[TM] tetragonal Pd8Sn (space group No. 139), (1 1 0) slab, slab thickness = 5.9 Å: electronic density of states near the Fermi level (within about 0.2 eV) = 1.217 states/eV per atom
[PBEsol] tetragonal Sn3Sb2As (space group No. 139), (0 0 1) slab, slab thickness = 17.9 Å (remark: doubtful): electronic density of states near the Fermi level (within about 0.2 eV) = 0.513 states/eV per atom